Computed values

## titanium tantalum carbide (Ti2TaC2) [C2/m]
r²SCAN results
energy above competing phases: 7 meV/atom
states at Fermi level: 0.29 per eV per atom

## silver iron aluminum sulfide (Ag5Fe3Al2S10) [Pm]
r²SCAN results
energy above competing phases: 23 meV/atom